Computed values

We ran Boltzmann equation in r²SCAN on rock-salt cadmium monoxide and found that its mean fractional phonon linewidth ⟨Γ/ω⟩ at T = 300 K from r²SCAN is 5.6 %.